Simulation summary

LDA predicts that CHf$_{6}$N (#149) (remark: doubtful: it includes the strain energy of another functional's geometry) has a ΔH$_{mix}$ relative to Hf$_{3}$N (P6322) and Hf$_{3}$C (P6322) of -1.433 meV/atom.